compound  symmetry  theory  result
Sc₆GeTe₂Se₃  #12  r2SCAN meta-GGA  Te 5s orbital occupancy per atom 1.7; occupied Te 5s band centre relative to EF -12.67 eV; Te 5p orbital occupancy per atom 4.7; occupied Te 5p band centre relative to EF -4.23 eV; Se 4p orbital occupancy per atom 4.8; occupied Se 4p band centre relative to EF -5.06 eV
KAuSe5  Ibam  r2SCAN+rVV10  K 3p orbital occupancy per atom 6.0; centre of gravity of the occupied K 3p states with respect to the top of the valence band -13.26 eV; Au 5d orbital occupancy per atom 9.6; centre of gravity of the occupied Au 5d states with respect to the top of the valence band -2.97 eV; Se 4p orbital occupancy per atom 4.3; centre of gravity of the occupied Se 4p states with respect to the top of the valence band -2.76 eV
PbC₁₂N₄H₁₀Cl₂  #2  r2SCAN+rVV10  N 2p orbital occupancy per atom 3.4; centre of gravity of the occupied N 2p states with respect to the top of the valence band -4.09 eV; H 1s orbital occupancy per atom 0.7; centre of gravity of the occupied H 1s states with respect to the top of the valence band -6.18 eV; Cl 3p orbital occupancy per atom 5.5; centre of gravity of the occupied Cl 3p states with respect to the top of the valence band -1.82 eV
Sc₁₁Mg₉Rh₄  #65  r2SCAN meta-GGA  Sc 3d orbital occupancy per atom 2.0; occupied Sc 3d band centre relative to EF -1.42 eV; Rh 4d orbital occupancy per atom 8.5; occupied Rh 4d band centre relative to EF -2.69 eV
Ni2ZnP2  C2/m  r2SCAN meta-GGA  Ni 3d orbital occupancy per atom 8.9; occupied Ni 3d band centre relative to EF -2.81 eV; Zn 3d orbital occupancy per atom 10; occupied Zn 3d band centre relative to EF -7.87 eV; P 3p orbital occupancy per atom 3.8; occupied P 3p band centre relative to EF -5.46 eV
La₃Fe₂Ru₄  #2  r2SCAN meta-GGA  La 5d orbital occupancy per atom 2.4; occupied La 5d band centre relative to EF -2.30 eV; La 4f orbital occupancy per atom 0.2; occupied La 4f band centre relative to EF -1.49 eV; Fe 3d orbital occupancy per atom 6.5; occupied Fe 3d band centre relative to EF -2.96 eV
LaTi₂Ni₂  #139  r2SCAN meta-GGA  Ni 3d orbital occupancy per atom 8.8; occupied Ni 3d band centre relative to EF -2.64 eV
Sr₂LaPaBi₄  #10  r2SCAN+rVV10  Bi 6s orbital occupancy per atom 1.7; centre of gravity of the occupied Bi 6s states with respect to the top of the valence band -10.13 eV; Bi 6p orbital occupancy per atom 4.0; centre of gravity of the occupied Bi 6p states with respect to the top of the valence band -1.57 eV
Heusler Ru₂VGa  -  r2SCAN meta-GGA  Ru 4d orbital occupancy per atom 7.4; occupied Ru 4d band centre relative to EF -2.98 eV; V 3d orbital occupancy per atom 3.7; occupied V 3d band centre relative to EF -2.95 eV; Ga 4s orbital occupancy per atom 1.1; occupied Ga 4s band centre relative to EF -7.81 eV
Pd5AgAs  P4/mmm  r2SCAN meta-GGA  Pd 4d orbital occupancy per atom 9.3; occupied Pd 4d band centre relative to EF -2.56 eV; Ag 4d orbital occupancy per atom 9.8; occupied Ag 4d band centre relative to EF -4.12 eV; As 4s orbital occupancy per atom 1.6; occupied As 4s band centre relative to EF -12.25 eV
Nb₄GeC₂S  #187  r2SCAN meta-GGA  C 2p orbital occupancy per atom 3.2; occupied C 2p band centre relative to EF -4.84 eV; S 3p orbital occupancy per atom 4.5; occupied S 3p band centre relative to EF -5.89 eV
Na4Ho3BiO8  R-3m  r2SCAN meta-GGA  Ho 5d orbital occupancy per atom 1.3; centre of gravity of the occupied Ho 5d states with respect to the top of the valence band -3.14 eV; Bi 6s orbital occupancy per atom 1.7; centre of gravity of the occupied Bi 6s states with respect to the top of the valence band -8.17 eV; Bi 6p orbital occupancy per atom 1.4; centre of gravity of the occupied Bi 6p states with respect to the top of the valence band -4.13 eV
Ta₂WTe₆  #12  r2SCAN+rVV10  Te 5p orbital occupancy per atom 4.2; occupied Te 5p band centre relative to EF -3.29 eV
HfCr₆Ge₆  #38  r2SCAN meta-GGA  Hf 5d orbital occupancy per atom 3.1; occupied Hf 5d band centre relative to EF -2.87 eV; Cr 3d orbital occupancy per atom 5.1; occupied Cr 3d band centre relative to EF -2.42 eV; Ge 4s orbital occupancy per atom 1.4; occupied Ge 4s band centre relative to EF -9.20 eV
C₁₈H₄₈GeSi₄  #146  r2SCAN+rVV10  H 1s orbital occupancy per atom 0.7; centre of gravity of the occupied H 1s states with respect to the top of the valence band -5.02 eV
KHgPdF₆  #5  r2SCAN meta-GGA  K 3p orbital occupancy per atom 6.0; centre of gravity of the occupied K 3p states with respect to the top of the valence band -11.20 eV; Hg 5d orbital occupancy per atom 9.9; centre of gravity of the occupied Hg 5d states with respect to the top of the valence band -4.96 eV; Pd 4d orbital occupancy per atom 7.9; centre of gravity of the occupied Pd 4d states with respect to the top of the valence band -2.97 eV